compound & symmetry & system & functional & remark & result \\
\hline
α-CsPbBr3 & - & +2.4% strain along [110], no Poisson relaxation & HSE06@PBE & - & computed energy band gap 2.41 eV \\
ordered Ba0.5Sr0.5ZrO3 & P4/mmm & uniaxial [001] strain of +0.8% & r²SCAN & doubtful & directionally averaged hole effective mass (harmonic mean) 1.280 m_0 \\
ZrSnTe4 & - & 2D sheet & WC+SOC & - & computed energy band gap 0.00 eV \\
Fe6AlBiN2 & Fm-3m & - & PBE & - & formation energy 0.02 eV per atom \\